First-principles data

(100) SnAu₃Pd₄ surface [I4/mmm], 8.4 Å film by HSE12s → computed VBM–CBM gap 0.00 eV
(001) CdAs₂ surface [P4₁2₁2], 10.3 Å film by HSE06 hybrid DFT → computed VBM–CBM gap 1.72 eV [measured: bulk CdAs2 (tetragonal, I4122): band gap = 1.0 eV]
ReMoSe₄ [Pmmn], two-dimensional (2D) nanosheet, 2 layers by HISS → computed VBM–CBM gap 0.00 eV
(001) In₂PdCa surface [Cmcm], 15.5 Å film by r2SCAN meta-GGA → computed VBM–CBM gap 0.00 eV
Cs4CuAgAs2 [C2/m] by HSE06 hybrid DFT → computed VBM–CBM gap 1.69 eV
Ca2Pd2Bi [C2/c], (010) surface, 8.5 Å film by r2SCAN meta-GGA → computed VBM–CBM gap 0.00 eV
Zn₃ZrSc [Cmcm] by HSE06 hybrid DFT → computed VBM–CBM gap 0.00 eV
CoNbSi [F-43m] by OFR2 → computed VBM–CBM gap 0.96 eV
CuPtW [P4/nmm] by HSE06 hybrid DFT → computed VBM–CBM gap 0.00 eV
(001) CuTiSb surface [I4/mmm], 6.7 Å film by r2SCAN meta-GGA → computed VBM–CBM gap 0.00 eV
(100) orthorhombic YLaO₃ surface [Pnma], 12.1 Å film by DFT (PBEsol) → computed VBM–CBM gap 3.21 eV
In₆Y [P4/nbm] by HSE06 hybrid DFT → computed VBM–CBM gap 0.00 eV
Mo₂Ta₅, (001) surface slab, about 14 Å thick ({310} on the underlying cubic axes), with Hf for the outermost Ta by DFT-LDA → computed VBM–CBM gap 0.00 eV
Mg2LaY2 [Cmcm] by r²SCAN+SOC → computed VBM–CBM gap 0.00 eV
YHfPt4Ga2 [P-6m2], (11-20) surface, 6.4 Å film by r2SCAN meta-GGA → computed VBM–CBM gap 0.00 eV
(10-10) Al₃FeTi₂ surface [P6₃/mmc], 4.4 Å film by HSE06 hybrid DFT → computed VBM–CBM gap 0.00 eV